| compound | space group | case | theory | remark | result |
|---|---|---|---|---|---|
| AsTe2 (0001) | P-3m1 | 10.9 Å film | HISS | doubtful: it includes the strain energy of another functional's geometry | surface energy 0.25 J/m² |
| Hf2NiSi2 | C2/m | - | r2SCAN+rVV10 | doubtful: the average over energy may be far from the value at the Fermi level itself, and can even change the other way | density of states within about 0.4 eV of the Fermi level 0.462 states/eV per atom |
| clinocervantite (antimony tetroxide) | - | (001) surface plane, 6.5 Å film | PBEsol | - | work function 5.18 eV |
| NbWRu2O8 | Pmmm | neutral Ru vacancy (site 2 of 2), 36-atom cell | LDA | - | density of states within about 0.4 eV of the Fermi level 0.629 states/eV per atom |
| chalcopyrite silver aluminum telluride | - | Hf_Al, 1 in 10 | LDA | doubtful: the moment doesn't fit the electron count, so bands are partly filled on this k-mesh | net spin moment of the cell 0.750 μB; largest spin moment on one atom 0.351 μB |
| TaNbSn | I4mm | - | r2SCAN+SOC | - | formation energy -0.12 eV per atom |
| MgIn2SnO6 | R3 | neutral Mg vacancy, 40-atom cell | evGW0@r2SCAN | - | calculated widest gap near the Fermi level 1.699 eV |
| InBi | P4/nmm | (100) surface, 4.9 Å film | r2SCAN+D3(BJ) | doubtful | work function 4.10 eV |
| Zr2TiIn | P4/mmm | Ta_Zr, 1 in 16 | r²SCAN | - | lattice constant a 4.365 Å; lattice constant c 4.344 Å; mean distance from the doped site to its 12 nearest neighbours 3.039 Å; change in volume per atom -0.871 % |
| HfNb5C3N3 | P3m1 | neutral C-on-N antisite (site 2 of 3), 48-atom cell, from the pure elements | vdW-DF3-opt1 | doubtful: it includes the strain energy of another functional's geometry | formation energy 1.60 eV |
| K2Zn3O4 | C2/c | N_O (site 1 of 2), 1 in 16 | PBEsol | - | net spin moment of the cell 1 μB; largest spin moment on one atom 0.464 μB |
| In4Ga4As3Sb5 | P1 | S substituting for As (site 2 of 2), 1 in 6 | TM | - | calculated gap between filled and empty levels 0.000 eV |